First-principles data

ScAlS2Se (P2/m); PET-OMat-S (machine-learned potential); bulk modulus K 54 GPa
Ru2NiSi6 (Immm, orthorhombic); SevenNet-l3i5 (machine-learned potential); bulk modulus K 171 GPa
Ti2CN (P4/mmm, tetragonal); SevenNet-0 (machine-learned potential); bulk modulus K 266 GPa
Hg5Se2Te3 (I-4m2, tetragonal); DFT-PBE; bulk modulus K 37 GPa
Y2CuGa8 (P4/mmm, tetragonal); PET-OMat-S (machine-learned potential); bulk modulus K 65 GPa
SnZnTe2 (Cm); DFT-PBE; bulk modulus K 34 GPa
SrSiN2 (P4/nmm, tetragonal); PET-MAD-S 1.6 (machine-learned potential); bulk modulus K 148 GPa
Zn2SeTe (R3m); DFT-PBE; bulk modulus K 49 GPa
WS3 (tungsten trisulphide) (P4/nmm, tetragonal); PET-MAD-S 1.6 (machine-learned potential); bulk modulus K 44 GPa
CrTaC2 (P4/mmm, tetragonal); DFT-PBE; bulk modulus K 268 GPa
In2AlN3 (Immm), on the lattice of Sc2AlN3; DFT-PBEsol; bulk modulus K 290 GPa
Sr2NbSnO6 (P4/mmm); MACE-MPA-0 (machine-learned potential); bulk modulus K 130 GPa
Cu2AgAl (Fm-3m); DFT-PBEsol; bulk modulus K 139 GPa
TaMoCo3Ni3 (Pm, monoclinic); PET-OMat-S (machine-learned potential); bulk modulus K 229 GPa
AuCu3-type ScIn3 (Pm-3m, cubic); PET-OMAD-S (machine-learned potential); bulk modulus K 63 GPa
YInN2 (P4/mmm), at 3 GPa; PET-OMAD-S (machine-learned potential); bulk modulus K 174 GPa
Rb2NbPAs (Immm, orthorhombic); SevenNet-0 (machine-learned potential); bulk modulus K 36 GPa
SiC (carborundum) (R-3m, rhombohedral); optB88-vdW; bulk modulus K 189 GPa [experiment: SiC (phase not stated): bulk modulus 220 GPa (approximate)]
SnGe9 (Imm2, orthorhombic); PET-OMat-S (machine-learned potential); bulk modulus K 53 GPa
MoZn3 (Pm-3m), on the lattice of TiZn3; DFT (r2SCAN); bulk modulus K 126 GPa
MnZnO2 (Cm, monoclinic); MACE-MPA-0 (machine-learned potential) (remark: doubtful); bulk modulus K 121 GPa
zinc-blende gallium(III) antimonide (F-43m, cubic); DFT-PBE; bulk modulus K 45 GPa [experiment: bulk modulus 56.1 GPa (4-coordinated)]
orthorhombic silicon(IV) sulfide; PBE+D3(BJ); bulk modulus K 17 GPa
In4P2AsBi (R3m); GFN1-xTB (tight binding); bulk modulus K 53 GPa